Formula & Space group & Method & Result \\
\hline
Ge7 La3 Rh2 & Cmmm & r2SCAN & mean La Bader volume 21.6 Å³; mean Rh Bader volume 20.2 Å³; mean Ge Bader volume 21.1 Å³ \\
Sr2OTe & P4/nmm & r²SCAN+rVV10 & energy separation between the two highest valence bands 0.04 eV \\
Ac1 La2 O8 Pu1 & P2/m & r2SCAN & saturation magnetisation μ_0M_s 0.064 T \\
B3 C2 Sc2 & Cmmm & r2SCAN & volume-normalised absorption cross-section of a small spherical particle in water over 400–700 nm 20 μm²/μm³; volume-normalised absorption cross-section of a small spherical particle in water over 700–1350 nm 12 μm²/μm³ \\
C10H14 & P21/c & r²SCAN+rVV10 & shear modulus of elasticity 3.7 GPa; tensile modulus 9.7 GPa; Poisson ratio (ν) 0.31; volumetric mass density 1.11 g/cm3; K 8.5 GPa; elastic anisotropy index Aᵁ 0.85 \\
Ga1 Ge1 Ir2 Mn2 Ti2 & P-4m2 & r2SCAN & volume-normalised absorption cross-section of a small spherical particle in water over 400–700 nm 9.4 μm²/μm³; volume-normalised absorption cross-section of a small spherical particle in water over 700–1350 nm 4.8 μm²/μm³ \\
Ba2 In1 Se5 Yb1 & Cmc2_1 & r²SCAN+rVV10 & number of 5p electrons per barium atom in filled states 6.0; mean energy of the filled barium 5p states measured from the Fermi level -12.12 eV; number of 5d electrons per ytterbium atom in filled states 2.0; number of 4f electrons per ytterbium atom in filled states 13.3; mean energy of the filled ytterbium 4f states measured from the Fermi level -1.50 eV; number of 5s electrons per indium atom in filled states 1.0 \\
Al1 Bi1 Te3 & P2_1/m & HSE06 & calculated band gap 0.6 eV \\